DFT results

crystal & space group & functional & volume [Å³/atom] \\
\hline
La3Ni7Cu2 & R-3m & r²SCAN & 15.3 \\